First-principles data

Calculations on gamma-magnesium orthosilicate (at a temperature of 300 K) with DFT-r2SCAN yield a phonon thermal conductivity of 33 W m-1 K-1, a κ_lat without phonon-isotope scattering of 34 W m-1 K-1, a κph with boundary scattering for 100 nm grains of 19 W m-1 K-1, a lattice thermal diffusivity of 11 mm²/s, a ρc_v of 2.91 MJ/(m³ K) and a Cv-weighted anharmonic phonon linewidth as % of frequency of 0.79. Experiment gives Mg2SiO4 (forsterite, Pnma) a thermal conductivity of 5.573 W/(m K). With DFT-r2SCAN, we obtain for Nb2Ru3Sn2 intermetallic (R3m, no. 160) an average second-order on-site IFC of Nb atoms of 188 N/m, an average second-order on-site IFC of Ru atoms of 216 N/m and an average second-order on-site IFC of Sn atoms of 199 N/m. Calculations on valence-band holes in Cu3PO4 (copper(I) phosphate) (I-42m, no. 121) with r2SCAN+SOC (remark: The undoped crystal's own electrons and holes change the coefficient by 10 μV/K or more up to 10²¹ per cm³ at 300 K, up to 10²¹ at 600 K and up to 10²¹ at 900 K, and the second set's often at heavier doping and lower temperature too. Those values, of which some even have their sign reversed, hang on the overlap, and on giving electrons and holes the same relaxation time. r2SCAN can close a real gap. HSE06 gives these bands a gap of 1.26 eV) yield a (S²σ/τ)_max at room temperature of 3.6 ×10¹⁰ W/(m K² s) and a (S²σ/τ)_max at T = 600 K of 0.46 ×10¹⁰ W/(m K² s). With r2SCAN+SOC, we obtain for valence-band holes in LiUO2(AsO4)·4H2O (P4/n, no. 85) (remark: The holes are so heavy that they may hop rather than move in bands, which the calculation assumes) a S at carrier concentration 1e+18 cm⁻³ and T = 300 K of 733 uV/K, a S at carrier concentration 1e+19 cm⁻³ and T = 300 K of 534 uV/K, a S at carrier concentration 1e+20 cm⁻³ and T = 300 K of 336 uV/K and a S at carrier concentration 1e+21 cm⁻³ and T = 300 K of 137 uV/K.